DFT results

orthorhombic ScGaAlN3 (space group Imm2), +2% (001) biaxial strain, out-of-plane dimension fixed
functional: DFT-LDA
energy relative to the unstrained structure: 13.15 meV atom⁻¹
⟨σ_∥⟩ (tension positive): 11.33 GPa

full-Heusler LiIrGa2, ε_biax = +3% in the (001) plane
functional: r²SCAN
remark: doubtful
energy relative to the unstrained structure: 5.175 meV atom⁻¹

Sn3Si7 (space group R3m), +1% uniaxial strain along [11-20]
functional: PET-OMAD-S (machine-learned potential)
energy relative to the unstrained structure: 0.572 meV atom⁻¹
uniaxial normal stress (compression negative): 0.810 GPa

orthorhombic Au4PbGeP4 (space group Amm2), ε_biax = +0.75% in the (010) plane
functional: PET-OMat-S (machine-learned potential)
energy relative to the unstrained structure: 1.567 meV atom⁻¹
⟨σ_∥⟩ (tension positive): 1.633 GPa

trigonal W2Mo (space group P-3m1), +3% (0001) biaxial strain, out-of-plane dimension fixed
functional: EAM (force field)
energy relative to the unstrained structure: 56.64 meV atom⁻¹
⟨σ_∥⟩ (tension positive): 18.02 GPa

monoclinic GeSi2N4 (space group P2_1/m), +2% [010] uniaxial strain, lateral dimensions fixed
functional: PET-OMat-S (machine-learned potential)
energy relative to the unstrained structure: 6.521 meV atom⁻¹
uniaxial normal stress (compression negative): 8.942 GPa

tetragonal Ba2ZrTiO6 (space group P4/mmm), ε_biax = -1.6% in the (100) plane
functional: rigid-ion Morse (force field)
energy relative to the unstrained structure: 7.973 meV atom⁻¹
⟨σ_∥⟩ (tension positive): -5.949 GPa

InScNP (space group P3m1), +0.75% biaxial strain in the (0001) plane
functional: GGA-PBE
energy relative to the unstrained structure: 1.077 meV atom⁻¹
⟨σ_∥⟩ (tension positive): 1.230 GPa